{"compound": "Y3NTe3", "space_group": "No. 14", "method": "r2SCAN+rVV10", "distance between the nearest yttrium and nitrogen atoms [Å]": 2.20, "distance between the nearest yttrium and tellurium atoms [Å]": 3.01}
{"compound": "ordered W0.25Mo0.75B", "space_group": "No. 38", "method": "r2SCAN", "shortest B–B distance [Å]": 1.85, "distance between the nearest molybdenum and boron atoms [Å]": 2.32, "distance between the nearest tungsten and boron atoms [Å]": 2.32}
{"compound": "Au3Sb2", "space_group": "No. 166", "method": "r2SCAN", "shortest Au–Au distance [Å]": 2.79, "distance between the nearest gold and antimony atoms [Å]": 2.79}
{"compound": "ErHoO2Se", "space_group": "No. 11", "method": "r2SCAN", "distance between the nearest erbium and oxygen atoms [Å]": 2.18, "distance between the nearest holmium and oxygen atoms [Å]": 2.20, "distance between the nearest holmium and selenium atoms [Å]": 2.93}
{"compound": "Ba3AgSi2O8", "space_group": "C2/m", "method": "r2SCAN", "distance between the nearest silicon and oxygen atoms [Å]": 1.60, "distance between the nearest silver and oxygen atoms [Å]": 2.13, "distance between the nearest barium and oxygen atoms [Å]": 2.50}
{"compound": "CuLa6Te2", "space_group": "No. 189", "method": "r2SCAN+rVV10", "distance between the nearest lanthanum and copper atoms [Å]": 2.98, "distance between the nearest lanthanum and tellurium atoms [Å]": 3.34}
{"compound": "CaYGa2", "space_group": "P4/mmm", "method": "r2SCAN", "distance between the nearest yttrium and gallium atoms [Å]": 3.09, "distance between the nearest calcium and gallium atoms [Å]": 3.16}
{"compound": "Cs3PaF8", "space_group": "I4/mmm", "method": "r2SCAN", "distance between the nearest protactinium and fluorine atoms [Å]": 2.22, "distance between the nearest cesium and fluorine atoms [Å]": 3.01}